We ran LAK on hexagonal Ga3PdSc3Ge2 (P-62m) and found that its density of states within about 0.2 eV of the Fermi level is 0.409 states/eV per atom.
We ran PBEsol on monoclinic Ga6CuZn2Ti3 (C2/m) and found that its bulk modulus is 123 GPa.
When monoclinic Zn3HgCdS3Te2 (Cm) is calculated with PBEsol (remark: doubtful: the gap is so narrow that the bands may be inverted), the mean electron mass is 0.07 m_e.
When trigonal SrBa2As2 (P-3m1) is calculated with LDA, the calculated band gap is 0.40 eV.
When monoclinic GaHgCdCsSe4 (C2) is calculated with r2SCAN, the hole mass (harmonic mean over directions) is 1.219 m_e and the highest zone-centre vibration of the computed cell is 255.4 cm⁻¹.
We ran SevenNet-l3i5 (machine-learned potential) on tetragonal AlRhRuNb (I-4m2) and found that its bulk modulus is 224 GPa.
When Pt5Si (P-1) is calculated with r2SCAN, the volume is 15.2 Å³/atom.
When orthorhombic AuKSeS (Pmc21) is calculated with r2SCAN, the energy of formation is -0.71 eV/atom.
We ran r2SCAN on rhombohedral TaNaN2 (R-3m) (at 2.5 gigapascals) and found that its lattice constant a is 3.113 Å, its lattice constant c is 16.71 Å, its density is 8.241 g/cm³, its mean distance to the nearest neighbour is 2.194 Å, its shortest distance from Ta to its first shell of neighbours is 2.103 Å and its longest distance from Ta to its first shell of neighbours is 2.103 Å. When TaNaN2 (R-3m) at ambient pressure is measured, a = 3.139, c = 16.925 Å.
When tetragonal AlOsMn (P4/nmm) (-2% uniaxial deformation along [100]) is calculated with r2SCAN, the density of states within about 0.2 eV of the Fermi level is 0.786 states/eV per atom, the energy relative to the unstrained cell is 4.606 meV/atom and the uniaxial stress, positive in tension is -6.300 GPa.
When La2Al2S (R-3m) is calculated with HSE06, the bulk modulus is 69 GPa.
When hexagonal RhB (P-6m2) is calculated with r2SCAN (remark: doubtful: two programs disagree under PBEsol), the density is 9.099 g/cm³.
When tetragonal Ir3Ti2Sr (P4/mmm) is calculated with r2SCAN, the lowest optical phonon at the zone centre (negative if imaginary) is 63.09 cm⁻¹.
When tetragonal AlVHf (P4/nmm) is calculated with PBEsol+DMFT, the largest lasting moment of a d shell in the paramagnet is 0.380 μB, the largest instantaneous moment of a d shell is 1.948 μB and the mass enhancement of the quasiparticles is 1.259.
When rhombohedral RhLa2Te (R-3m) is calculated with r2SCAN, the lowest optical phonon at the zone centre (negative if imaginary) is 68.99 cm⁻¹.
We ran MACE-MPA-0+D3(BJ) (machine-learned potential) on monoclinic TaScSrBaO6 (Cm) (remark: without LO-TO splitting) and found that its top optical phonon is 802 cm-1.
We ran HISS on cubic SnNi3N (Pm-3m) (biaxial ε_∥ = -1.5%, (111) plane) and found that its density of states within about 0.2 eV of the Fermi level is 0.265 states/eV per atom.
We ran PET-OMAD-S (machine-learned potential) on tetragonal Al2Ag2La (I4/mmm) (remark: doubtful: it relaxed to a cell whose proportions differ from the given one's by over 8%) and found that its lowest optical phonon at the zone centre (negative if imaginary) is 84.06 cm⁻¹.
When monoclinic Y3LaTeSe3At4 (Cm) is calculated with r2SCAN+D3(BJ) (remark: doubtful: two programs disagree under rVV10), the energy of mixing from La4TeSe3At4 and Y4TeSe3At4 in the Cm structure is 1.028 meV/atom.
We ran HISS on palmierite-type Ba3Nb2O8 (R-3m) and found that its calculated band gap is 6.91 eV.
When monoclinic VRbOBr2Cl2 (C2) is calculated with HSE06 (remark: doubtful: it relaxed to a cell whose proportions differ from the given one's by over 8%), the energy of formation is -1.60 eV/atom.
When hexagonal Al3Pt2La (P6/mmm) is calculated with r2SCAN, the calculated band gap is 0.00 eV.
When tetragonal NiCo4Sc5 (P4/mmm) (+0.8% uniaxial deformation along [100]) is calculated with SevenNet-l3i5 (machine-learned potential), the lowest optical phonon at the zone centre (negative if imaginary) is 45.87 cm⁻¹.
We ran PBEsol0 on AgGa3As2Se2 (P-4m2) and found that its calculated smallest direct gap is 1.607 eV.
We ran PET-MAD-S 1.6 (machine-learned potential) on rhombohedral ZnCd2BeTe4 (R3m) and found that its volume is 30.2 Å³/atom.
When orthorhombic RuCuW4Ta4 (Cmmm) is calculated with r2SCAN+D3(BJ)-ATM, the energy of formation is -0.06 eV/atom.
When cubic SnIrMgLi (F-43m) is calculated with HISS, the volume is 15.9 Å³/atom.
We ran optB88-vdW on Hf2SSeTe2 (P3m1) and found that its elastic constant C33 is 36.09 GPa, its elastic constant C44 is 9.65 GPa and its Poisson's ratio (Hill average) is 0.242.
We ran PBEsol on monoclinic Ca4Si2SeS7 (Pm) and found that its bulk modulus is 40 GPa.
When orthorhombic Zr2Hf2CN3 (Pmm2) is calculated with PBEsol, the volume is 11.8 Å³/atom.
We ran OFR2 on Al2ZrO5 (Cmcm) (+1% biaxial strain in the (001) plane) and found that its energy relative to the unstrained cell is 1.911 meV/atom and its mean in-plane stress, positive in tension is 3.033 GPa.
When orthorhombic Zn2CdS3 (Imm2) is calculated with LDA, the calculated band gap is 1.48 eV.